Simulation summary

S_N substitutional at an N dangling-bond site with two Ga and one Al neighbour, near a SiO₂/polar-face Al₀.₂₅Ga₀.₇₅N interface, at a depth of 1.1 Å in Al₀.₂₅Ga₀.₇₅N, measured from interface 2 between its N face (0001̄) and SiO₂ by HSE06 (remark: one site in one model; shallow levels aren't counted) -> charge state stable throughout the band gap of Al₀.₂₅Ga₀.₇₅N 0.00 e